Computed values

Within r2SCAN+rVV10, cubic BaGe2Te5 [Fd-3m, no. 227] is found to have a density of 5.12 g/cm³, an energy above competing phases of 79 meV/atom and a cohesive energy of 3.37 eV/atom.
Within PBE0, rhombohedral TaLuRa2O6 [R-3m, no. 166] is found to have a static dielectric constant of 46.4.
tetragonal WZrGe [P4/nmm, no. 129] was studied in r²SCAN, where its net magnetic moment equals 0.00 μB per atom.
Experiment gives FeO(OH) (Pnma) an ordered moment of 3.8 μB (goethite, for Fe) and a saturation magnetisation of 0.0025 T (α, goethite, 298 K, approximate, weak ferromagnetism of antiferromagnet). Within r2SCAN+rVV10, goethite (iron oxyhydroxide) is found to have a largest atomic moment of 3.75 μB, a magnetisation of 0.00 T and a lead of parallel spins over the best other order of -261 meV per magnetic atom.
Ag2MgTe2 [R-3m] was studied in HSE06+D3, where its volume equals 23.8 Å³ per atom.
trigonal NbCa2Li3P4 [P-3m1, no. 164] was studied in r²SCAN, where its formation energy equals -1.05 eV per atom.
monoclinic NbZr4ScN6 [C2/m, no. 12] was studied in PBEsol, where its bulk modulus equals 270 GPa.
Sc2AsS [R-3m] (spin-orbit: if heavy) was studied in r²SCAN, where its phonon-limited resistivity at 300 K along the best direction in r2SCAN, with any correction for spin-orbit coupling equals 17.14 μΩ cm, its ratio of the highest to the lowest resistivity by direction in r2SCAN, with any correction for spin-orbit coupling equals 1.10, its phonon-limited resistivity at 77 K by Ziman's formula equals 1.93 μΩ cm, its rise of the phonon-limited resistivity with temperature at 300 K in r2SCAN, with any correction for spin-orbit coupling equals 0.384 % per K, its Drude lifetime of the electrons at 300 K in r2SCAN, with any correction for spin-orbit coupling equals 11.0 fs and its plasma energy in r2SCAN, with any correction for spin-orbit coupling equals 4.93 eV.
Within r2SCAN+U with independent particles and r2SCAN+U's gap, where absorption reaches 1 per μm, CuFeO2 [Pna21] (remark: 0.30 eV above the gap) is found to have a photon energy at which absorption reaches 1 per μm of 1.47 eV.
tetragonal Ga2HgSiP4 [I-42m, no. 121] (temperature: 300, grain: 50) was studied in Boltzmann equation in the hybrid HSE06, where its mean lattice thermal conductivity at 300 K by the Boltzmann equation in HSE06 equals 14.72 W/(m K), its lattice thermal conductivity in its worst direction at 300 K by the Boltzmann equation in HSE06 equals 13.01 W/(m K), its ratio of the best direction's lattice thermal conductivity to the worst's at 300 K by the Boltzmann equation in HSE06 equals 1.20, its mean width of the phonons, as a share of their frequency, at 300 K by the Boltzmann equation in HSE06 equals 0.58 %, its share of the lattice thermal conductivity that is tunnelling between modes at 300 K by the Boltzmann equation in HSE06 equals 0.41 % and its mean lattice thermal conductivity in HSE06 at 300 K in grains of 50 nm equals 4 W/(m K).
Within r2SCAN+rVV10, tetragonal Ga2BaTe4 [P4/nbm, no. 125] is found to have a net magnetic moment of 0.00 μB per atom.
hexagonal CoThSi [P6_3/mmc, no. 194] was studied in r²SCAN, where its shear modulus equals 14 GPa and its Young's modulus equals 41 GPa.